Computed values

[BLYP] hexagonal beta-CuCNS, iodine incorporated on the sulfur sublattice (I_S), 1-in-8 replacement: net μ_spin per cell = 1.001 μ_B, largest on-site spin moment = 0.375 μ_B